Computed values

| Formula | Space group | System | Functional | Remark | Substitution energy [eV] |
|---|---|---|---|---|---|
| TiAg₂Al₉ | P4/mmm | Au_Ag, 1-in-8 replacement | DFT-LDA | doubtful: it includes the strain energy of another functional's geometry | -0.67 |
| CaScZn₄ | F-43m | Al_Zn, 1-in-16 replacement | HSE | - | -0.20 |
| Cu₂ZnSnSe₄ | I-42m | As_Cu, 1-in-10 replacement | HSE | doubtful | 3.70 |
| β-MoB₂ | R-3m | Cl_B (site 2 of 2), 1-in-16 replacement | PET-MAD-S 1.6 (machine-learned potential) | - | 8.27 |
| GaAl₇Sb₈ | P3m1 | Sn_Al (site 3 of 7), 1-in-21 replacement | GGA-PBEsol | - | 0.85 |
| TiIrCoAl | F-43m | Ru_Ir, 1-in-8 replacement | r2SCAN+rVV10 | doubtful: it includes the strain energy of another functional's geometry | 0.67 |
| Pt6AgIn | P4/mmm | Ni substituting for Ag, 1 in 4 | SevenNet-0 (machine-learned potential) | - | -0.27 |
| Mg₂Pt₆B | Fm-3m | Cd_Mg, 1-in-8 replacement | PET-OMat-S (machine-learned potential) | - | 1.51 |
| Pd₅SnSi | P4/mmm | Zn_Si, 1-in-4 replacement | r²SCAN | - | 1.55 |
| B3 BeSe | - | Sn_Be, 1-in-16 replacement | DFT-LDA | doubtful: it includes the strain energy of another functional's geometry | 3.48 |
| orthorhombic perovskite YGaO₃ | - | Sn_Ga, 1-in-8 replacement | r2SCAN+rVV10 | - | 3.67 |
| WAl₁₂ | Im-3 | Zn_Al, 1-in-24 replacement | HSE | - | 0.44 |
| HgZn₂S₃ | P2₁ | Li_Hg, 1-in-4 replacement | BEEF-vdW | doubtful: it includes the strain energy of another functional's geometry | -1.59 |
| SrSnO₃ | Imma | Ge_Sn, 1-in-6 replacement | HSE | - | 0.28 |
| güggenite (MgCu₂O₃) | - | N_O (4-fold site), 1-in-24 replacement | r²SCAN | - | 3.76 |
| Ga₂GeO₅ | Pnnm | S_O (site 2 of 4), 1-in-20 replacement | MACE-MPA-0+D3(BJ) (machine-learned potential) | - | 2.93 |
| Mn₂CoAl | P4mm | Ni_Co, 1-in-8 replacement | r²SCAN | - | -0.34 |
| SnSi₃CGe₃ | Amm2 | In_Si (4-fold site), 1-in-12 replacement | PET-OMAD-S (machine-learned potential) | - | -0.73 |
| SnSiTe₃ | P-1 | In_Sn, 1-in-6 replacement | GGA-PBEsol | - | 0.12 |
| ThSi2-type YSi₂ | - | Hf_Y, 1-in-10 replacement | PET-OMAD-S (machine-learned potential) | - | 1.24 |
| KBrF₆ | R-3m | Cs_K, 1-in-8 replacement | GGA-PBEsol | - | -0.15 |
| PdTl2 | I4/mcm | Pt substituting for Pd, 1 in 8 | HSE | - | 0.30 |
| Cu3Au-type PdCu₃ | - | Re_Pd, 1-in-8 replacement | GGA-PBEsol | - | 2.52 |
| Pt₅InBi | P4/mmm | Sb_Bi, 1-in-4 replacement | GGA-PBEsol | - | -0.85 |